First-principles data

crystal  space group  functional  bulk modulus [GPa]
Ba₄N₁₂Te  R3̄  DFT-r2SCAN  32